When an O atom (bonded to 3 In and 1 Zn; 2.57 Å from the defect) at an O vacancy (charge +2; the missing O was bonded to 1 In, 1 Ga and 2 Zn; nearest metals Zn at 1.6 Å, In at 2.3 Å, Zn at 2.3 Å, Ga at 2.7 Å and In at 3.4 Å) in a-InGaZnO₄ cooled at a rate of 270 × 10¹² K/s is calculated with r2SCAN meta-GGA (remark: not checked against measurements; a learned potential made the glass; without the cell's charged background, about 0.2 eV higher per unit of positive charge; with the core hole its sign may differ), the O 1s BE shift (initial state only) vs. mean O BE of the defect-free film is 0.26 eV and the O 1s binding energy shift in the initial-state approximation, relative to the same atom without the defect is 0.04 eV.